crystal	space group	system	functional	remark	result	measured
Ge3Si4Sn	No. 8	+2.4% strain along the [010] axis, no transverse cell relaxation	PBE	-	energy relative to the unstrained cell 5.616 meV/atom; uniaxial stress, positive in tension 3.177 GPa	-
NbTaAl10	R-3	-	r2SCAN	-	density 4.715 g/cm³; mean distance to the nearest neighbour 2.734 Å; lattice constant a 5.002 Å; lattice constant c 26.52 Å; mean distance from the Ta site to its 12 nearest neighbours 2.822 Å	-
SnGe7SSe7	Pm	-	optB88-vdW	-	theoretical band gap 0.80 eV	-
LiNa3Nb4O12	No. 5	-	HSE06@PBE	-	theoretical smallest direct gap 5.883 eV	-
MoSnS4	Cmmm	at 1 GPa	LAK	-	density of states within about 0.2 eV of the Fermi level 0.423 states/eV per atom	-
C6GeSi5	No. 156	-	GFN1-xTB (tight binding)	-	volume 11.4 Å³/atom	-
CdIn5Li6	No. 156	under biaxial strain of -2.4% in the (0001) plane	PBEsol	-	energy relative to the unstrained cell 9.212 meV/atom; mean in-plane stress, positive in tension -3.114 GPa	-
Ge9Sn	No. 44	ε_biax = -3% in the (100) plane, all other strains zero	r2SCAN	-	mean distance to the nearest neighbour 2.416 Å; shortest distance from Sn to its first shell of neighbours 2.553 Å; longest distance from Sn to its first shell of neighbours 2.572 Å	-
lanthanum monoxide	No. 160	in the GdO lattice	PBE	-	mean distance to the nearest neighbour 2.327 Å; mean distance from the La site to its 4 nearest neighbours 2.331 Å	-
SiGe7	Cm	+2% biaxial strain in the (010) plane	PET-OMAD-S (machine-learned potential)	-	energy relative to the unstrained cell 7.881 meV/atom; mean in-plane stress, positive in tension 2.731 GPa	-
Bi2Sb2SeTe5	No. 160	under biaxial strain of -1.5% in the (0001) plane	PBE+D3(BJ)	-	volume 31.1 Å³/atom	-
S2Se3TeZn6	No. 156	-	PBEsol	-	hole mass (harmonic mean over directions) 0.253 m_e; shear modulus (Hill average) 29.24 GPa; Young's modulus (Hill average) 76.39 GPa; elastic constant C11 107.2 GPa; elastic constant C12 48.52 GPa	-
brookite (titanium dioxide)	-	under biaxial strain of -1.5% in the (100) plane	GFN1-xTB (tight binding)	without LO-TO splitting	highest zone-center phonon 773 cm-1	unstrained TiO2 (rutile, P42/mnm): highest zone-centre phonon = 826 cm⁻¹ (Raman-active B2g mode)
BaLaFe2O6	Fm-3m	-1% uniaxial strain along [111]	SevenNet-l3i5 (machine-learned potential)	-	energy relative to the unstrained cell 0.762 meV/atom; uniaxial stress, positive in tension -1.944 GPa	-
Al4GaP5	No. 8	-	MACE-MPA-0 (machine-learned potential)	-	volume 20.7 Å³/atom	-
GeIr4Si3	No. 6	-	PET-OMat-S (machine-learned potential)	without LO-TO splitting	highest zone-center phonon 411 cm-1	-
CoGe6NiRu	No. 15	-	PBEsol	-	density of states within about 0.4 eV of the Fermi level 0.452 states/eV per atom; energy relative to the Imm2 order 0.110 meV/atom	-
IInMgSe2	No. 10	-	PBEsol	without LO-TO splitting	highest zone-center phonon 299 cm-1	-
iron selenide	No. 67	-	LDA	-	density of states within about 0.4 eV of the Fermi level 0.713 states/eV per atom; largest spin moment on one atom 1.143 μB	-
Al4InN5	Immm	-	PET-OMat-S (machine-learned potential)	-	bulk modulus 220 GPa	-
Cu2IN	No. 119	-	LDA	-	density of states within about 0.2 eV of the Fermi level 0.658 states/eV per atom; mean Fermi velocity 3.542 10⁵ m/s	-
N2NbTi	No. 10	under biaxial strain of +1.6% in the (001) plane	PET-OMat-S (machine-learned potential)	-	energy relative to the unstrained cell 5.929 meV/atom; mean in-plane stress, positive in tension 5.790 GPa	-
SmMn2BSi	Cmcm	-	PBE	-	lattice constant a 3.967 Å; lattice constant b 10.59 Å; lattice constant c 6.973 Å	-
HfN3NbTi	No. 107	+1% strain along the [110] axis, no transverse cell relaxation	PBEsol	-	density of states within about 0.2 eV of the Fermi level 0.385 states/eV per atom; energy relative to the unstrained cell 1.811 meV/atom; uniaxial stress, positive in tension 6.278 GPa	-